compound, case, theory, remark, result
an O vacancy near the interface of Al2O3 on cation-terminated In0.5Ga0.5As(001), "3.3 Å into the amorphous Al2O3 from interface 2, the lower cation-terminated (001) face of In0.5Ga0.5As against Al2O3, at a site bonded to 3 Al, Fermi level at the VBM of In0.5Ga0.5As, against O2 molecules", HSE06, one site in one model; a nearby site is lower; a lower state of another sort isn't counted; a lower structure may be missing; not checked against measurements, formation energy (charge +2) 4.32 eV
gas-phase reaction Sn(NMe2)3(OiPr) → Sn(NMe2)3 + OiPr, -, a collision-limit estimate on ωB97M(2)//PBE0-D3(BJ), not checked against measurements, log10 of an upper bound on the high-pressure rate constant in s⁻¹ (200 °C) -15.8; log10 of an upper bound on the high-pressure rate constant in s⁻¹ (300 °C) -9.5; log10 of an upper bound on the high-pressure rate constant in s⁻¹ (400 °C) -5.1